DFT results

We ran rMGGAC on thallium(I) hexafluoroantimonate [C2/m, #12] (remark: doubtful) and found that its hole effective mass (harmonic mean over directions) is 2.330 m_e. When SnPbSi₂O₈ [C2/m, #12] is calculated with r2SCAN meta-GGA, the hole effective mass (harmonic mean over directions) is 1.462 m_e, the G_Hill is 117.1 GPa, the Hill Young's modulus E_H is 301.8 GPa, the Poisson's ratio (Voigt–Reuss–Hill average) is 0.288 and the longitudinal sound velocity v_l (polycrystalline) is 7.583 km s⁻¹. When the strontium calcium sulfide SrCa₃S₄ [Cmmm, #65] is calculated with r²SCAN+D3(BJ)-ATM, the hole effective mass (harmonic mean over directions) is 0.527 m_e. When cubic perovskite BaSiO3 [Pm-3m] is calculated with optPBE-vdW (remark: doubtful), the hole effective mass (harmonic mean over directions) is 0.970 m_e. We ran DFT (PBEsol) on YNbO4 [F-43m] (remark: doubtful) and found that its hole effective mass (harmonic mean over directions) is 2.223 m_e. We ran r²SCAN+rVV10 on Pb2SSe [I-42d] (remark: doubtful) and found that its hole effective mass (harmonic mean over directions) is 0.572 m_e. We ran r2SCAN meta-GGA on B7NP6 [I-4m2] and found that its hole effective mass (harmonic mean over directions) is 0.301 m_e. When Rb₄KAgTe₂H₂ [I4/mmm, #139] is calculated with BLYP, the hole effective mass (harmonic mean over directions) is 0.603 m_e, the G_Hill is 8.71 GPa, the Hill Young's modulus E_H is 21.42 GPa, the maximum zone-centre vibrational frequency of the computational cell is 1250 cm-1, the Poisson's ratio (Voigt–Reuss–Hill average) is 0.230 and the longitudinal sound velocity v_l (polycrystalline) is 2.647 km s⁻¹. We ran r2SCAN meta-GGA on K₂NaSbS₂Se₂ [Fmm2, #42] and found that its hole effective mass (harmonic mean over directions) is 1.167 m_e and its maximum zone-centre vibrational frequency of the computational cell is 357.6 cm-1. We ran r²SCAN+D4 on the lanthanum bismuth aluminum oxide LaBiAl₂O₆ [R3, #146] and found that its hole effective mass (harmonic mean over directions) is 2.222 m_e. We ran GLLB-SC on BaSeS [Cmcm, #63] and found that its hole effective mass (harmonic mean over directions) is 0.761 m_e. When Cs₂P₂SO₅ [Imm2, #44] is calculated with PBEsol+D3(BJ) (remark: doubtful), the hole effective mass (harmonic mean over directions) is 1.618 m_e.